First-principles data

When Na incorporated on the Li sublattice in Li₂Sn₂Se₃ (lithium tin selenide) [#2] (on 1 of 10 sublattice sites) is calculated with DFT-HSE06 (remark: doubtful: it includes the strain energy of another functional's geometry), the energy of substitution is 0.50 eV.
We ran DFT-HSE06 on the (11-20) surface of NaTl2CrCl6 [P-3m1] (13.8 Å film) and found that its average nearest-neighbor distance is 2.551 angstrom, its slab thickness between the outermost nuclei is 13.68 angstrom and its separation of the closest pair of atoms is 2.324 angstrom.
When Sn incorporated on the vanadium sublattice in A15 V₃Ge [#223] (on 1 of 24 sublattice sites) is calculated with OFR2 (remark: doubtful: it includes the strain energy of another functional's geometry), the energy of substitution is 1.26 eV.
When intermetallic Fe₇Co [#225] is calculated with DFT-HSE06, the computed band-gap energy is 0.00 eV.
When Ga incorporated on the Cu sublattice in cuprite (Cu₂O) (on 1 of 16 sublattice sites) is calculated with DFT-r2SCAN (remark: doubtful), the lattice volume change on a per-atom basis is 2.116 %.
When P incorporated on the Ni sublattice in γ-Ni₂SiO₄ (on 1 of 8 sublattice sites) is calculated with DFT-HSE06, the computed largest energy gap near the Fermi level is 2.631 eV, the computed occupied-unoccupied gap is 2.631 eV, the total spin moment ms of the cell is 13 μ_B and the highest spin moment of any atom is 1.736 μ_B.
We ran DFT-HSE06 on the (0 1 0) face of Ti₂N₂S [#36] (8.9 Å slab) and found that its ionization energy is 6.45 eV.
We ran PBEsol+DMFT on Pb₂TaRuO₆ (lead tantalum ruthenium oxide) [#148] and found that its largest lasting magnetic moment of any d shell in the paramagnetic regime is 0.872 μ_B and its instantaneous d-shell moment (maximum over sites) is 1.371 μ_B.